{"formula": "NbAuAl", "sg": "P-6m2, no. 187", "xc": "DFT-PBEsol", "electron-phonon resistivity at 300 K [micro-ohm cm]": 50.5}
{"formula": "Pd2Au2Al", "sg": "I4/mmm", "xc": "DFT-PBEsol", "electron-phonon resistivity at 300 K [micro-ohm cm]": 6.1}
{"formula": "Zr2MgAl", "sg": "Cmmm, no. 65", "xc": "DFT-r2SCAN", "electron-phonon resistivity at 300 K [micro-ohm cm]": 29.0}
{"formula": "HfNi2Cu", "sg": "I4/mmm, no. 139", "xc": "DFT-PBEsol", "electron-phonon resistivity at 300 K [micro-ohm cm]": 11.5}
{"formula": "TaGe2", "sg": "P4/nmm, no. 129", "xc": "DFT-r2SCAN", "electron-phonon resistivity at 300 K [micro-ohm cm]": 27.4, "measured": "TaGe2 (CrSi2 type, P6222): resistivity 35 μΩ cm (298 K)"}
{"formula": "CaYCuGa", "sg": "F-43m, no. 216", "xc": "DFT-PBEsol", "electron-phonon resistivity at 300 K [micro-ohm cm]": 42.9}
{"formula": "TaNb2W3", "sg": "P4/mmm, no. 123", "xc": "DFT-r2SCAN", "electron-phonon resistivity at 300 K [micro-ohm cm]": 6.1}
{"formula": "Hf2Te", "sg": "I4/mmm, no. 139", "case": "on the lattice of Ti2Te", "xc": "DFT-r2SCAN", "electron-phonon resistivity at 300 K [micro-ohm cm]": 13.8}
{"formula": "Sc3ZrN4", "sg": "Cmmm, no. 65", "xc": "DFT-r2SCAN", "electron-phonon resistivity at 300 K [micro-ohm cm]": 11.2}
{"formula": "NbB4", "sg": "P63/mmc, no. 194", "xc": "DFT-r2SCAN", "electron-phonon resistivity at 300 K [micro-ohm cm]": 17.2}
{"formula": "TiAg2In", "sg": "F-43m", "case": "on the lattice of ZrAg2In", "xc": "DFT-r2SCAN", "electron-phonon resistivity at 300 K [micro-ohm cm]": 58.7}
{"formula": "TiCu2Ga", "sg": "Fm-3m, no. 225", "xc": "DFT-PBEsol", "electron-phonon resistivity at 300 K [micro-ohm cm]": 19.2}
{"formula": "cubic Laves phase HfNi2", "xc": "DFT-PBEsol", "electron-phonon resistivity at 300 K [micro-ohm cm]": 64.4}
{"formula": "Ta2WGeSi5", "sg": "C2, no. 5", "xc": "DFT-r2SCAN", "electron-phonon resistivity at 300 K [micro-ohm cm]": 35.8}
{"formula": "ZrInSe", "sg": "P4/nmm", "xc": "DFT-PBEsol", "electron-phonon resistivity at 300 K [micro-ohm cm]": 30.3}
{"formula": "HfTaNbSi6", "sg": "P2", "xc": "DFT-PBEsol", "electron-phonon resistivity at 300 K [micro-ohm cm]": 15.2}
{"formula": "NbWMo2Si8", "sg": "Pmmm", "xc": "DFT-PBEsol", "electron-phonon resistivity at 300 K [micro-ohm cm]": 23.4}
{"formula": "TiCuAl4", "sg": "P4/mmm", "xc": "DFT-PBEsol", "electron-phonon resistivity at 300 K [micro-ohm cm]": 20.9}
{"formula": "VIr3", "sg": "Pm-3m, no. 221", "xc": "DFT-PBEsol", "electron-phonon resistivity at 300 K [micro-ohm cm]": 11.3}
{"formula": "Cu3Pt", "sg": "I4/mmm, no. 139", "xc": "DFT-r2SCAN", "electron-phonon resistivity at 300 K [micro-ohm cm]": 2.8, "measured": "Cu3Pt (disordered fcc (A1), Fm-3m): resistivity 1.8 μΩ cm (298 K, phonon part only, residual resistivity subtracted)"}
{"formula": "PtAuAg2", "sg": "P4mm", "xc": "DFT-PBEsol", "electron-phonon resistivity at 300 K [micro-ohm cm]": 3.6}
{"formula": "NbRuSi", "sg": "I4mm, no. 107", "xc": "DFT-PBEsol", "electron-phonon resistivity at 300 K [micro-ohm cm]": 41.4}
{"formula": "W2PtPd3", "sg": "Pmm2", "xc": "DFT-PBEsol", "electron-phonon resistivity at 300 K [micro-ohm cm]": 17.4}
{"formula": "HfNbCGa", "sg": "P63mc, no. 186", "xc": "DFT-PBEsol", "electron-phonon resistivity at 300 K [micro-ohm cm]": 21.5}